DFT results

Mo5Pt3 (Cmmm) was studied in DFT-r2SCAN (remark: metallic, and in good metals electrons carry most of the heat), where its Wiedemann–Franz estimate of κ_e at T = 300 K equals 26 W/(m·K), its bulk/shear modulus ratio equals 2.17, its compressional wave velocity equals 5.67 km s⁻¹, its shear wave velocity equals 3.03 km s⁻¹, its average sound speed v_avg equals 3.38 km s⁻¹, its Debye temperature equals 406 K and its amorphous limit of the lattice thermal conductivity equals 1.1 W/(m·K).
Within DFT-r2SCAN, Pd3AgZn (C2/m) is found to have a C44 of 76.5 GPa, a C55 of 60.6 GPa, a C66 of 44.7 GPa, a C15 of -16.0 GPa, a C25 of -7.9 GPa and a C35 of 26.6 GPa.